- BaPdCdGa [R3m], +1% uniaxial strain along [0001]: r²SCAN mean lateral strain ε_lat -0.283 %
- hexagonal ScAuGe [P63mc], -0.5% uniaxial strain along [11-20]: PBEsol mean lateral strain ε_lat 0.183 %